Simulation summary

SCAN gives Rh2V5Ta [P-4m2] an average volume per atom of 13.8 Å³ per atom. PET-OMat-S (machine-learned potential) gives GaNa3I4 [I4/mmm] an average volume per atom of 35.5 Å³ per atom.